PBE+D3(BJ) predicts that a neutral Pt interstitial in 1T-PtSe2 (P-3m1) (under -2% of biaxial strain in the (0001) plane, 27-atom cell, Pt-rich) has a formation energy of 2.32 eV. RPBE predicts that Ru3Sb (111) (Pm-3m, no. 221) (4.5 Å film) has a density of states within about 0.2 eV of the Fermi level of 1.630 states/eV per atom. RPBE predicts that HfCoNiSi2 (I-4m2, no. 119) has a density of states within about 0.2 eV of the Fermi level of 0.593 states/eV per atom, a spin polarisation near the Fermi level of 6.37 % and a largest spin moment on one atom of 0.450 μB. WC gives HgZrS3 (R-3c, no. 167) (remark: doubtful: it includes the strain energy of another functional's geometry) a formation energy of -0.99 eV per atom.